Calculated properties

Formula, Symmetry, Theory, Density of states within about 0.2 eV of the Fermi level [states/eV per atom]
NbS4V, Cmmm, PBE, 0.657